DFT results

r2SCAN+rVV10 run on CuAlS2 (110) (I-42d)/PbS (110) (Fm-3m) interface finished: interfacial work of separation = 0.74 J m-2, d_min (film–substrate) = 2.26 Å, interfacial dipole = 1.38 eV
r²SCAN run on interface between ScB12 and α-Ga2O3 (0001) finished: interface energy E_int = -1.35 J m-2
a dielectric-dependent hybrid + spin-orbit coupling run on β-(Al0.125Ga0.875)2O3/β-Al1.25In0.25Ga0.5O3 (substrate: β-(Al0.125Ga0.875)2O3(−201)) (remark: this method failed a lab check: barrier for holes) finished: valence band lineup (β-(Al0.125Ga0.875)2O3 measured from β-Al1.25In0.25Ga0.5O3) = 0.083 eV
r2SCAN+rVV10 with HSE06 band edges run on TiP2S6 (110) (Fdd2) grown on Ag2GeS3 (100) (Cmc2_1) finished: valence band lineup (TiP2S6 measured from Ag2GeS3) = -0.99 eV, conduction band lineup (TiP2S6 measured from Ag2GeS3) = -0.28 eV
r2SCAN with HSE06 band edges run on HfO2 covered by crystalline Mo3Mg (remark: a learned potential made the glass; doubtful) finished: Schottky barrier Φ_p = 4.092 eV
r2SCAN+rVV10 run on Ca2SiO4 (010) (Pnma)/YTaO4 (001) (P2/c) interface finished: interfacial work of separation = 1.44 J m-2, d_min (film–substrate) = 2.20 Å, interfacial dipole = -1.04 eV
a dielectric-dependent hybrid + spin-orbit coupling run on β-Ga2O3/β-(Al0.75In0.25)2O3 (substrate: β-Al0.75In0.25GaO3(010)) finished: conduction band lineup (β-(Al0.75In0.25)2O3 measured from β-Ga2O3) = 0.811 eV, calculated E_g(β-Ga2O3) = 5.050 eV, calculated E_g(β-(Al0.75In0.25)2O3) = 6.098 eV
r²SCAN run on Al2O3 covered by crystalline IrTa, with 7 interfacial O atoms per nm² (remark: a learned potential made the glass) finished: work function of the separated electrode = 5.223 eV, ideal work of separation with unrelaxed surfaces = 2.333 J m-2
dielectric-dependent PBE0 run on amorphous Ta0.6La0.4O2.1 on Si3Ge (remark: a learned potential made the glass; this method failed its lab check) finished: calculated insulator band gap = 5.866 eV
r2SCAN+rVV10 run on V2B3 (010) (Cmcm)/CdSe (10-10) (P6_3mc) interface finished: d_min (film–substrate) = 2.42 Å, interfacial dipole = -0.53 eV
r2SCAN+rVV10 run on SrZrO3 (010) (Pnma)/RuAl (100) (Pm-3m) interface (remark: an idealized interface; this method failed its lab check) finished: inverse interfacial capacitance density at fixed ionic positions = -2.0 m²/F, EOT increase with ions held fixed = -0.7 Å
r²SCAN run on interface between WSi2 and CdSe (000-1) finished: interface energy E_int = 1.88 J m-2
r²SCAN run on HfSiO4 covered by HfPt (remark: a learned potential made the glass) finished: work function of the separated electrode = 3.557 eV, ideal work of separation with unrelaxed surfaces = 2.425 J m-2
r2SCAN+rVV10 run on Sb (0001) on a calcium hexaboride-structured LaB6 (111) substrate finished: interfacial work of separation = 0.54 J m-2, work of adhesion (capped at twice the metal surface energy) = 0.54 J m-2, Young's contact angle = 37 degrees, vertical distance across the interface = 2.47 Å
HSE run on ZnGeAs2 (110) (I-42d) grown on AlP (110) (F-43m) (remark: not checked against measurements) finished: valence band lineup (ZnGeAs2 measured from AlP) = 1.14 eV, conduction band lineup (ZnGeAs2 measured from AlP) = -0.08 eV
r2SCAN+rVV10 with HSE06 band edges run on GeH on MoSi2N4 (remark: this method failed a lab check: barrier for holes) finished: valence band lineup (MoSi2N4 measured from GeH) = -0.839 eV